When the gas-phase ion-pair formation e⁻ + SnF4 → SnF3⁺ + F⁻ + e⁻ is calculated with PBE0-D3(BJ)//ωB97X-D3(BJ) (remark: not checked against measurements), the thermodynamic energy threshold E_thr at 0 K is 11.31 eV.
When oxygen vacancy near the a-HfO2/a-In2O3 interface (6.5 Å into the amorphous In2O3 from interface 1, total charge 0, reaction: the O vacancy + H2 → 2 H on its cations) is calculated with HISS (remark: one path at one site in one model; an end point may not be fully relaxed; more than one step, with one saddle converged; not checked against measurements), the ETS relative to neutral site + H2(g) is 1.19 eV.
When the gas-phase dissociative ionization e⁻ + AsHI → AsH⁺ + I + 2 e⁻ is calculated with B2GP-PLYP-D3(BJ)//ωB97X-D3(BJ) (remark: not checked against measurements), the thermodynamic energy threshold E_thr at 0 K is 11.53 eV.
We ran r2SCAN+rVV10 on aniline adsorbed on bare Mo(110) (coverage 0.89 per nm², intact) and found that its E_def(surface) is 0.28 eV, its distortion energy of the adsorbate, E_dist,ads is 1.61 eV, its adsorbate-surface interaction energy E_int at the adsorbed geometry is -5.37 eV and its adsorption energy contribution from nonlocal vdW correlation is -0.77 eV.
When Ge on Si's site next to interstitial F in α-quartz SiO2 (space group P3221) (charge 0, spin 1/2, about C1 symmetry, nucleus: O with 1 Si at 1.67 Å and 1 Ge at 1.97 Å, with the most spin) is calculated with DD-PBE0 on HSE06 geometries (remark: HSE06, which gave the structure, may spread the hole too far), the isotropic ¹⁷O HFCC is -62.0 MHz, the ¹⁷O dipolar hyperfine coupling T (A∥ = a_iso + 2T) is -126 MHz, the ¹⁷O quadrupole coupling constant is -12.0 MHz and the net spin within the atom's Voronoi cell is 0.781 electrons.
We ran r2SCAN+rVV10//rev-vdW-DF2 on the reaction 2 [Al(CH3)2Cl]2(g) + NiCl2(g) → NiAl(s) + 3 Al(CH3)Cl2(g) + 5 CH3(g) (remark: this method missed its lab check, putting depositions too far uphill) and found that its E_elec(products) − E_elec(reactants) is 6.65 eV, its ΔrG at 200 °C, pi = 1 bar for every gas is 2.57 eV, its ΔrG at 300 °C, pi = 1 bar for every gas is 1.85 eV and its ΔrG at 400 °C, pi = 1 bar for every gas is 1.12 eV.
We ran rev-vdW-DF2 on the reaction SiH2I2* → SiH2I* + I* on Si-terminated TaSi2(10-12) (remark: not checked against measurements; the surface itself rearranges) and found that its surface reaction energy ΔE, each adsorbate in its own cell is -0.92 eV.
We ran r²SCAN on Al-Mo divacancy in Al5Mo (space group R-3c) (remark: not checked against measurements; uses lower magnetic states in which it wasn't relaxed) and found that its binding energy (energy cost of separating the pair) for Al vacancy and Mo vacancy is 0.11 eV.